interstitial H in a-InGaZnO4 at a reduced density of 5.24 g/cm³, hydroxyl on Ga and Zn (O–metal distances 1.87 and 2.01 Å in that order), charge -1, closest O to H outside the hydroxyl at 2.02 Å by r²SCAN (remark: a learned potential made the glass; this method's wavenumbers just missed their lab check) → harmonic O–H bond-stretching wavenumber 3646 cm-1, oxygen–hydrogen bond length 0.968 Å, Bader charge on H 0.58 e
amorphous indium gallium zinc oxide with an atomic ratio of In:Ga:Zn = 2:1:3, O atom (neighbours Zn at 1.92 Å (which has 4 O), Ga at 1.97 Å (5 O), In at 2.06 Å (5 O); 2.42 Å from the defect) at an O vacancy holding one H (charge -1; as H on metal; the missing O was bonded to 2 In and 2 Zn; nearest metals Zn at 1.9 Å, In at 1.9 Å, Zn at 2.3 Å, In at 2.6 Å and Zn at 3.7 Å) by r²SCAN ΔSCF (remark: not checked against measurements; a learned potential made the glass; it may ionize in a larger cell; metals trap two of the electrons, and in HSE06 such forms are almost never as stable as charge +1; without the cell's charged background, about 0.2 eV higher per unit of positive charge) → E_B(O 1s) − ⟨E_B(O 1s, defect-free film)⟩ -0.81 eV
the gas-phase dissociative electron attachment e⁻ + GeMe(OMe)2 → GeMe(OMe) + OCH3⁻ by PBE0-D3(BJ)//ωB97X-D3(BJ) (remark: not checked against measurements) → minimum energy thermochemically required for the reaction at 0 K 0.70 eV
TaN(10-11) surface reaction CH3C(CH)CH* → CH3C(C)CH* + H* (ε phase, N-terminated slab) by harmonic transition-state theory on rev-vdW-DF2 (remark: this method missed its lab check on barriers; the barrier may be far too high, as the path may not begin at the reactant's lowest pose) → log10(k_f/s⁻¹) at 200 °C 3.9, log10(k_f/s⁻¹) at 300 °C 5.4, log10(k_f/s⁻¹) at 400 °C 6.5, log10 of the reverse rate constant in s⁻¹ at 300 °C, per site at unit coverages 3.6
amorphous form of Ga2O3, O atom (bonded to 3 Ga at 1.79 to 2.22 Å), quenched sample no. 2, free of defects by LAK on r²SCAN geometries (remark: such values missed their lab check; a learned potential made the glass) → C_Q(¹⁷O) 5.33 MHz
Co monomer on Ir(111) by transition-state theory on RPBE (remark: the same calculation in r2SCAN+rVV10 missed its lab check on barriers; the prefactor is assumed, and may be tenfold off) → adatom hop rate per path along the easy diffusion direction at 25 °C 1.3e+09 s⁻¹, adatom hop rate per path along the easy diffusion direction at 100 °C 9.1e+09 s⁻¹, adatom hop rate per path along the easy diffusion direction at 250 °C 8.9e+10 s⁻¹, adatom hop rate per path along the easy diffusion direction at 400 °C 3.3e+11 s⁻¹
bare Si(100) p(2×2) surface with tilted dimers, C atom (in C5MoO5; bonded to O and Mo; one of 5 alike) of reacted Mo(CO)6 (split into C5MoO5 (on Si) and CO (on Si)), coverage 0.85 × 10¹⁴ cm⁻² by HSE06 ΔSCF on r²SCAN+rVV10 geometries (remark: its lab check passed, but had no case like this; other products may be lower; less sure, as electrons probably drifted into a level that the hole pulls down) → C 1s XPS binding energy referred to the vacuum level of the surface before adsorption and calibrated to a single measured peak 292.22 eV
pristine NiAl(110), surface Al atom (bonded to 6 Ni and 3 Al, and to O and C of the adsorbate; 0.1 Å above the adsorbate-free surface's top heavy atom; one of 2 alike) beside intact adsorbed Mo(CO)6, coverage 1.08 × 10¹⁴ cm⁻² by RPBE ΔSCF on r²SCAN+rVV10 geometries (remark: its lab check passed, but had no case like this; at best metastable, as a reacted form is lower) → XPS chemical shift of Al 2p3/2 from the substrate component 0.55 eV
NbS (P-6m2), r2SCAN-relaxed structure by r²SCAN with spin–orbit coupling + Boltzmann transport with a constant mean free path (remark: the same calculation in r2SCAN missed its lab check) → ordinary low-field Hall coefficient R_H for B ∥ a at 295 K (negative for electrons) -0.796 ×10⁻¹⁰ m³/C, low-field ordinary R_H (295 K, H ∥ c) -1.25 ×10⁻¹⁰ m³/C, ordinary ⟨R_H⟩ (295 K, B → 0, orientation average) -0.949 ×10⁻¹⁰ m³/C
α-quartz SiO2, Ge_Si-Ge_Si, charge -1, spin 1/2, about C1 symmetry, nucleus: O with 1 Si at 1.60 Å and 1 Ge at 1.75 Å, 3.31 Å from the atom with the most spin by HSE06 (remark: this charge is never the stable one) → smallest-magnitude principal value of the ¹⁷O hyperfine tensor -39.2 MHz, intermediate-magnitude principal value of the ¹⁷O hyperfine tensor -39.6 MHz, ¹⁷O HFC principal value A_ii (greatest in magnitude) -45.5 MHz, core contribution to the ¹⁷O Fermi contact term 0.41 MHz
gas-phase reaction BiH2Cl → BiH + HCl by CCSD(T)//ωB97M-V (remark: not checked against measurements; the products need a change of spin) → one-step enthalpy of the transition state relative to the reactants at 298 K 141.4 kJ mol⁻¹
tricarbonyl(2,3-dimethylbutadiene)ruthenium adsorbed on amorphous Si2N2O with 1.7 NH2, 3.4 OH and 3.4 NH per nm², intact molecule, surface coverage 0.85 nm^-2 by r²SCAN+rVV10 (remark: not checked against measurements; one small patch, and a learned potential made the glass; the surface is metastable, as it has a lower form) → adsorption energy (negative if bound) -0.84 eV
Ge (Fd-3m), undissociated screw dislocation, Burgers vector 1/2⟨110⟩, line along ⟨110⟩, core structure: shuffle set, in the middle of a six-membered ring, dipole array with cores 19 Å apart by dielectric-dependent r²SCAN hybrid on r²SCAN geometries (remark: the same calculation in HSE06 missed its lab check; the cell has little or no gap, so it may not be converged; an electronic state is unsure) → energy of the highest occupied state above the bulk valence band maximum, for a bulk band gap of 0.59 eV 0.10 eV, lowest unoccupied level relative to the bulk VBM (bulk band gap 0.59 eV) 0.25 eV
gas-phase reaction [ZnMe(vinyl)]2 → 2 ZnMe(vinyl) by PBE0-D3(BJ) (remark: not checked against measurements; the dimer is a loose pair) → ΔH_diss(298 K) 32.3 kJ mol⁻¹, entropy of reaction, ΔS_rxn (T = 298 K, P = 1 bar) 164 J/(mol K)
β-ZrF4(100), reaction Zr* + F* + C2H6(g) → Zr(C2H5)* + HF(g) at a top Zr atom (originally bonded to 6 F), 1.54 nm² cell by r²SCAN+rVV10 (remark: not checked against measurements) → reaction energy ΔE for taking up the ligand 2.12 eV
the reactant complex of the gas-phase reaction WF6 + Si(NH2)4 → W(NH2)F5 + SiF(NH2)3, singlet; second reactant: a molecular model of an amino group; surface modeled: silicon nitride by ωB97X-D3(BJ) → entropy relative to the separated reactants at 298 K and 1 bar -158.1 J/(mol K), Hirshfeld charge of the first reactant fragment -0.27 e
gaseous BBr3(CO), name: tribromo(carbonyl)boron by PBE0-D3(BJ)//ωB97X-D3(BJ) (remark: not checked against measurements) → first vertical ionization energy 9.84 eV, ionization energy (adiabatic) 9.67 eV, electron affinity (vertical) 0.84 eV, electron affinity (adiabatic) 1.92 eV, anion vertical detachment energy 3.18 eV
gaseous HfCp2⁻, anion of: bis(cyclopentadienyl)hafnium by ωB97M-V//ωB97X-D3(BJ) (remark: more diffuse functions might bind the anion more) → lowest-energy spin multiplicity 4
1T-SnS2 (monolayer, free-standing), defect: Pd adatom by r²SCAN+rVV10 (remark: not checked against measurements) → E_f(q = 0), μ_Pd = μ(fcc Pd) 0.80 eV
Pd3In (Pm-3m) by PBEsol + Boltzmann transport (remark: the same calculation in r2SCAN missed its lab check) → electron mean free path λ at 295 K, from the ρλ product and the phonon-limited resistivity 9.16 nm, electronic mean free path at 295 K, weighted by contribution to the current 11.9 nm
SiH2 adsorbed on Ni/Si-terminated NiSi(111) by optB88-vdW//rev-vdW-DF2 (remark: the same calculation in rev-vdW-DF2 missed its lab check) → formation energy relative to SiH4(g) and H2(g) -0.67 eV
model Ru native oxide: disordered RuO2 overlayer on Ru(0001), 3.8 OH per nm², reaction O-H* + Ru(EtCp)2 → O-Ru(EtCp)* + EtCpH (Ru(EtCp)2 = bis(ethylcyclopentadienyl)ruthenium) at a full inhibitor layer of (dimethylamino)trimethylsilane (bound by SiMe3(NMe2) + H* → SiC3H9* + C2H7N; 2.5 per nm²), 1.57 nm² supercell by rev-vdW-DF2//r²SCAN+rVV10 (remark: not checked against measurements; a surface atom is drawn up, over an unknown barrier; its electronic state is in doubt; one patch of a glass that a learned potential made) → ΔE, separated reactants → adsorbed products 2.07 eV, ΔE_rxn (separated reactants → separated products) 2.05 eV
TiAlN2 (I41/amd), interstitial Ag, an ordered alloy by PBEsol on r²SCAN geometries (remark: not checked against measurements) → heat of solution of Ag from bulk silver 11.56 eV
acetic acid adsorbed on fluorinated rutile SnO2(110), with 4.7 terminal F and 4.7 bridging F per nm², coverage 0.78 per nm², intact by r²SCAN+rVV10 → d_min(O_ads-Sn_surf) 2.17 Å, smallest H-acceptor separation among adsorbate-donated O-H···F hydrogen bonds 1.85 Å, largest change in d(C–O) from the free to the adsorbed molecule -0.053 Å, largest change in d(O–H) from the free to the adsorbed molecule 0.019 Å, largest change in C-C bond length on adsorption -0.019 Å